First-principles data

Calculations on orthorhombic Ca<sub>2</sub>ZnP<sub>2</sub> (Cmc2<sub>1</sub>) with DFT (r2SCAN) yield an energy spacing of the two uppermost valence bands of 0.05 eV.